Simulation summary

Crystal & Space group & System & Method & Remark & Result \\
\hline
C3H3IO2 & Cmce & at 0.5 GPa & r²SCAN+D3(BJ) & - & hole mass (harmonic mean over directions) 2.973 m_e \\
BaTa2S6 & C2/m & +2% biaxial strain in the (100) plane & PBEsol & - & hole mass (harmonic mean over directions) 0.490 m_e; energy relative to the unstrained cell 4.094 meV/atom; mean in-plane stress, positive in tension 1.354 GPa \\
Mg2Cd3S2Te3 & R3m & - & r2SCAN & - & hole mass (harmonic mean over directions) 0.364 m_e \\
AgYSe$_2$ & C2/m & same cell size and shape as YAgS$_2$ & TASK & - & hole mass (harmonic mean over directions) 0.406 m_e \\
C$_{10}$H$_8$Br$_2$F$_2$N$_2$Pd & P$\bar{1}$ & - & HSEsol & doubtful & hole mass (harmonic mean over directions) 2.134 m_e \\
PbNiLuLi & F$\bar{4}$3m & (001)-plane biaxial strain: +1.5%, cell clamped out of plane & r2SCAN & - & hole mass (harmonic mean over directions) 0.207 m_e; energy relative to the unstrained cell 4.615 meV/atom; mean in-plane stress, positive in tension 2.744 GPa \\
PbRbP & P6$_3$mc & - & MVS & - & hole mass (harmonic mean over directions) 0.559 m_e \\
ordered Cs$_{0.5}$Rb$_{0.5}$CaBi & P4mm & - & mBEEF & doubtful & hole mass (harmonic mean over directions) 2.371 m_e \\
C$_6$H$_2$B$_2$Cl$_2$S$_4$ & P$\bar{1}$ & - & r²SCAN+D3(BJ) & - & hole mass (harmonic mean over directions) 1.163 m_e \\
high-pressure orthorhombic iron tetraphosphide & - & - & r2SCAN & doubtful & hole mass (harmonic mean over directions) 0.865 m_e \\
ZrHfN$_2$O & I4mm & - & r2SCAN & doubtful & hole mass (harmonic mean over directions) 0.600 m_e \\
Cd$_5$MgS$_5$Se & P3m1 & - & LDA & - & hole mass (harmonic mean over directions) 0.338 m_e \\